Compound	System	Theory	Remark	net number of Ni atoms deposited per unit area per cycle at 100 °C [atoms/nm²]
thermal atomic layer deposition of nickel on Ni(111) from Ni(dmap)2 and H2, dosed in that order	doses: 10 Pa for 2 s then 100 Pa for 10 s, with 5 s purges, dmap: 1-dimethylamino-2-propoxide	a mean-field microkinetic model on r2SCAN+rVV10//rev-vdW-DF2 (worse than guessing on published processes)	this model missed its lab check; the model has no sink for the precursor's carbon, so any that stays limits growth; no growth of Ni, with solid C favoured; that may be false, as this functional puts deposition too far uphill	0.00